DFT results

## Fe3 Ni12 Pt1 in P4/mmm
DFT (r2SCAN) results
transverse speed of sound in a polycrystal: 3.160 km/s
elastic Debye temperature: 470.9 K